{"formula": "ZnCN₂", "sg": "I4̄2d, #122", "xc": "HSE06", "computed direct gap Eg^dir [eV]": 5.30}
{"formula": "Ag/ZnS(110) contact", "xc": "r2SCAN", "specific interfacial energy [J m-2]": 1.04}
{"formula": "P4₂/mnm SnO₂(101) grown on R3̄m Sb₂Te₃(0001)", "xc": "r²SCAN+rVV10", "ideal work of separation [J m-2]": 0.458, "closest atomic contact across the interface [Å]": 2.81, "interface dipole barrier [eV]": 1.03}
{"formula": "Im3̄m Mo(110) grown on F4̄3m GaSb(110)", "xc": "r²SCAN+rVV10", "closest atomic contact across the interface [Å]": 2.57, "interface dipole barrier [eV]": 0.702}
{"formula": "Pnma P₂O₅(100) grown on I4̄2d AgAlTe₂(110)", "xc": "r²SCAN+rVV10", "ideal work of separation [J m-2]": 0.0949, "closest atomic contact across the interface [Å]": 2.02, "interface dipole barrier [eV]": -0.951}
{"formula": "2D heterostructure BiI₃/SnSe₂", "xc": "HSE06 with r²SCAN's spin-orbit shift", "computed bandgap of SnSe₂ [eV]": 1.45, "computed bandgap of BiI₃ [eV]": 2.16}
{"formula": "Fm3̄m DyH₂(111) grown on F4̄3m GaN(110)", "xc": "r²SCAN+rVV10", "remark": "this method failed a lab check: work of separation", "ideal work of separation [J m-2]": 2.15}
{"formula": "Fm3̄m CaO(100)/P6₃/mmc InSe(0001) heterojunction", "xc": "r²SCAN+rVV10 with HSE06 band edges", "VBM of CaO relative to InSe [eV]": 0.126, "CBM of CaO relative to InSe [eV]": 4.32}